DFT results

HSE06-D3(BJ)//r2SCAN+rVV10 with a ωB97M-V cluster correction run on bromine-passivated (2×1) reconstruction of the silicon (001) surface, outside the reaction site, reaction Ge2H6(g) → GeH3* + GeH3* (dissociative adsorption) at the two atoms of one dimer (bare Si and bare Si), 2.36 nm² surface cell (remark: not checked against measurements) finished: adsorption energy of the reactant before it reacts (negative values mean binding) = -0.84 eV, reaction energy with the separated reactants as the zero of energy, to the product = -2.67 eV
RPBE//r2SCAN+rVV10 run on α-cristobalite SiO2(101) with 2.4 OSiMe3 and 2.4 OH per nm², etch step (*O)Si(CH3)3 + HI(g) → (*O)SiI(CH3)2 + CH4(g) (HI replacing CH3), 1.63 nm² cell (remark: not checked against measurements) finished: ΔE_ads before reaction (negative if bound) = 0.12 eV, reaction energy ΔE = E(separated products) − E(separated reactants) = -0.95 eV, energy of reaction at the most favorable site found, from isolated reactants to desorbed products = -0.83 eV, energy of reaction from the isolated reactants to the adsorbed products, without desorption = -0.66 eV, product desorption energy = -0.29 eV